Simulation summary

DFT (PBE) run on monoclinic ordered W0.5Mo0.5Si2 [C2/m, No. 12], (100) surface, film 3.9 angstroms in thickness finished: average DOS within approximately ±0.2 eV of the Fermi level = 1.131 states/eV per atom